r2SCAN gives the AuZn/Si(001) interface an interface energy of 0.68 J/m².
r²SCAN+rVV10 gives Cmc21 Sr2Nb2O7(010) on P-4m2 AlInP2(100) [zincblende (110)] a work of separation of 1.25 J/m², a shortest distance across of 1.88 Å and an interface dipole of -2.02 eV.
r²SCAN with HSE06 band edges predicts that the ScPd2Ga/Si(001) interface (remark: this method failed its lab check) has an electron barrier of 0.36 eV and a hole barrier of 0.76 eV.
r²SCAN+rVV10 gives P-4m2 AlGaAs2(112) [zincblende (110)] on Fm-3m SnTe(110) a work of separation of 0.48 J/m², a shortest distance across of 2.65 Å and an interface dipole of 0.40 eV.
r2SCAN gives the BePd/6H-SiC(000-1) interface an interface energy of 1.61 J/m².
HSE06 + SOC gives MgS0.8125Se0.1875/GaAs on GaAs(110) a hole barrier from the first layer into the second of -2.347 eV, a computed first layer's gap of 4.115 eV and a computed second layer's gap of 1.304 eV.
r²SCAN+rVV10 gives a tetragonal BaNb7O9(001)/orthorhombic BaTiO3(100) junction a shortest distance across of 1.97 Å and an interface dipole of -2.84 eV.
r²SCAN with hybrid band edges gives amorphous La0.9Mg0.1O1.45 on GaN (remark: a learned potential made the glass; this method failed a lab check: barrier for electrons) an electron barrier of 1.799 eV.
HSE06 + SOC predicts that the Al0.5625Ga0.4375As0.75P0.25/Al0.6875Ga0.3125As0.5625P0.4375 heterojunction on AlAs0.875P0.125(001) has an electron barrier from the first layer into the second of -0.155 eV, a hole barrier from the first layer into the second of 0.139 eV, a computed first layer's gap of 1.924 eV and a computed second layer's gap of 1.908 eV.
HSE06 gives SiO2 layer on 4H-SiC(0001) with Si replaced by P at the interface (sheet concentration of 1.74×10¹⁴ atoms/cm²) (remark: an idealized interface; this method failed its lab check) a segregation energy (from the interior of 4H-SiC) of -0.09 eV.
HSE06 + SOC predicts that AlAs0.9375Sb0.0625/ZnS0.625Te0.375 on GaAs(110) (remark: this method failed a lab check: barrier for electrons) has an electron barrier from the first layer into the second of -0.078 eV.
HSE06 + SOC gives the GaAsSb (12.5% Sb)/In0.25Al0.75P0.9375Sb0.0625 heterojunction on GaAs(110) an electron barrier from the first layer into the second of 0.021 eV, a hole barrier from the first layer into the second of 0.819 eV, a computed first layer's gap of 1.073 eV and a computed second layer's gap of 1.914 eV.
r2SCAN gives PtSi(001)/Si(001) interface with In substituted for Si (sheet concentration of 0.84×10¹⁴ atoms/cm²) (remark: an idealized interface; this method failed its lab check) an energy relative to the main interface site (in place of Si, in the interior of PtSi) of 0.53 eV.
r²SCAN+rVV10 predicts that the Re(0001)/Nb2C(0001) interface has a work of separation of 5.50 J/m², a work of adhesion (at most twice the metal's surface energy) of 5.50 J/m², a contact angle of 44 degrees and a spacing of 2.37 Å.
HSE06 gives Zn_Ga at the Pt(001)/GaN(0001) interface (sheet concentration of 1.42×10¹⁴ atoms/cm²) (remark: the reference site may not be converged; a lone dopant may differ; an idealized interface; the same calculation in r2SCAN failed its lab check on Si and Ge) a segregation energy (from the interior of GaN) of -0.98 eV.
r2SCAN predicts that crystalline Nb3Mo on amorphous HfO2 with 4.5 O/nm² between them (remark: a learned potential made the glass) has a work function of the parted electrode of 4.869 eV and a unrelaxed work of separation of 3.166 J/m².
r²SCAN+rVV10 with HSE06 band edges predicts that tetragonal NbGa3(101)/hexagonal AgCoO2(0001) (remark: this method failed a lab check: a barrier's change between two metals on one substrate) has an electron barrier of 1.07 eV and a hole barrier of 1.72 eV.
r²SCAN+rVV10 gives a cubic YPt2(111)/monoclinic ZnV2O6(10-1) junction (remark: this method failed a lab check: work of separation) a work of separation of 2.92 J/m².
r²SCAN+rVV10 with HSE06 band edges gives cubic AlAs(100) deposited on cubic BaTe(100) a valence offset (film less substrate) of 0.63 eV and a conduction offset (film less substrate) of 0.57 eV.
r²SCAN+rVV10 with HSE06 band edges gives the 2D heterostructure SbI3/In2Se3-tet (remark: this method failed a lab check: barrier for holes) a hole barrier from the lower sheet into the upper of 0.946 eV.
HSE06 + SOC gives the ZnCdTe (75% Zn)/Hg0.4375Cd0.5625S0.625Se0.375 heterojunction on Hg0.6875Cd0.3125Se(001) an electron barrier from the first layer into the second of -1.470 eV, a hole barrier from the first layer into the second of 0.603 eV, a computed first layer's gap of 1.724 eV and a computed second layer's gap of 0.857 eV.
r²SCAN+rVV10 predicts that tetragonal InGaP2(112) [zincblende (110)] deposited on cubic SiGe(110), coincidence cell 2 (remark: not checked against measurements) has a valence offset (film less substrate) of -0.60 eV and a conduction offset (film less substrate) of 0.10 eV.
r²SCAN+rVV10 predicts that an orthorhombic NiSi(011)/trigonal AgScSe2(10-10) junction (remark: this method failed a lab check: work of separation) has a work of separation of 1.25 J/m².
r²SCAN+rVV10 gives an orthorhombic PtO2(010)/cubic Cs2GeF6(110) junction a work of separation of 0.60 J/m², a shortest distance across of 2.13 Å and an interface dipole of 2.34 eV.
r2SCAN predicts that largely disordered CuLu in contact with a-HfO2, with 4.5 O/nm² at the interface (remark: a learned potential made the glass; this method failed its lab check) has an effective work function of 3.648 eV.
r2SCAN predicts that crystalline Al3Mg on amorphous Al2O3 with 2 O/nm² between them (remark: a learned potential made the glass) has a work function of the parted electrode of 3.823 eV and a unrelaxed work of separation of 2.133 J/m².
r²SCAN+rVV10 gives a hexagonal MoP(10-10)/hexagonal CdSe(11-20) junction (remark: this method failed a lab check: work of separation) a work of separation of 0.50 J/m².
HSE06 predicts that aluminum contact on silicon, Al(001) on Si(001), with interstitial hydrogen at the interface (sheet concentration of 1.69×10¹⁴ atoms/cm²) (remark: an idealized interface; the same calculation in r2SCAN failed its lab check) has a shift of the electron barrier (doped less clean) of 0.00 eV.
r²SCAN+rVV10 predicts that Ru(0001) on SnO2-ended BaSnO3(001) (cubic perovskite structure) (remark: this method failed a lab check: a work of adhesion's change between two substrates) has a work of separation of 2.03 J/m², a work of adhesion (at most twice the metal's surface energy) of 2.03 J/m² and a contact angle of 112 degrees.
dielectric-dependent PBE0 gives the a-Ti0.9Mg0.1O1.9–GaN interface (remark: a learned potential made the glass) a computed insulator gap of 4.650 eV.
r²SCAN+rVV10 predicts that the 1T-TaS2/ML WSi2N4 junction has a unrelaxed work of separation of 0.314 J/m², a spacing of 3.247 Å, a work function of the contact of 5.195 eV and a change of vacuum level on adding the sheet of -0.162 eV.
HSE06 + SOC gives the Al0.9375Ga0.0625As0.9375P0.0625/GaAs heterojunction on GaAs(001) an electron barrier from the first layer into the second of -0.103 eV, a hole barrier from the first layer into the second of -0.575 eV, a computed first layer's gap of 1.983 eV and a computed second layer's gap of 1.304 eV.